According to r2SCAN meta-GGA, a (170) slab of NiZr3 (space group No. 63) (nonmagnetic calculation) has a workfunction of 3.84 eV.

At the r2SCAN meta-GGA level, a (100) slab of Zn11Co2 (space group No. 217) shows a workfunction of 4.43 eV.

According to r²SCAN+rVV10, the (101) surface of Pt2ZnAl (space group P4/mmm) has a workfunction of 4.72 eV.

According to r2SCAN meta-GGA, a (311) slab of Os5Ta2GeB2 (space group No. 127) has a workfunction of 4.87 eV.

According to r2SCAN meta-GGA, a (100) slab of ZnEr3N (space group No. 62) has a workfunction of 2.62 eV.

At the r²SCAN+rVV10 level, the (01-13) surface of BaLa2O2N (space group P-3m1) shows a workfunction of 2.41 eV.

At the r2SCAN meta-GGA level, a (100) slab of PaThN2 (space group No. 123) shows a workfunction of 3.07 eV.

According to r2SCAN meta-GGA, a (112) slab of Ga2CuIr (space group No. 123) has a workfunction of 4.91 eV.

According to r2SCAN meta-GGA, a (0001) slab of Au2V4C2N (space group No. 164) has a workfunction of 4.50 eV.

At the r²SCAN+rVV10 level, a (0001) slab of Bi3PbTe6 (space group No. 166) shows a workfunction of 5.45 eV.

At the r²SCAN+rVV10 level, the (0001) surface of Ti2Te3S (space group P-3m1) shows a workfunction of 5.16 eV.

According to r²SCAN+rVV10, a (021) slab of Pt2B (space group No. 63) has a workfunction of 5.48 eV.

At the r2SCAN meta-GGA level, a (116) slab of ordered Hf0.5Ti0.5Ga2 (space group No. 119) shows a workfunction of 4.37 eV.

At the r2SCAN meta-GGA level, a (112) slab of AlGa2Hf (space group No. 139) shows a workfunction of 4.00 eV.

According to r2SCAN meta-GGA, a (111) slab of Mn2O3 (space group No. 60) has a workfunction of 5.60 eV.

According to r²SCAN+rVV10, a (301) slab of Ir2RuPdTe8 (space group No. 11) has a workfunction of 5.05 eV.

At the r2SCAN meta-GGA level, the (131) surface of Ni2RhGe3 (space group Cmmm) (no spin) shows a workfunction of 4.64 eV.

According to r²SCAN+D4, a (10-10) slab of Ta2LiS6 (space group No. 162) has a workfunction of 5.79 eV.

According to r2SCAN meta-GGA, a (211) slab of AlCoSr2O6 (space group No. 225) has a workfunction of 5.72 eV.

At the r2SCAN meta-GGA level, a (101) slab of Zr2Si (space group No. 140) shows a workfunction of 3.25 eV.

According to r2SCAN meta-GGA, a (111) slab of Al2TiSi (space group No. 131) has a workfunction of 4.18 eV.

According to r²SCAN+rVV10, a (110) slab of Bi8Rh5 (space group No. 12) has a workfunction of 4.30 eV.

According to r2SCAN meta-GGA, the (332) surface of RhSn2 (space group I4/mcm) has a workfunction of 4.30 eV.

According to r²SCAN+rVV10, a (100) slab of PtRuAs (space group No. 225) has a workfunction of 4.92 eV.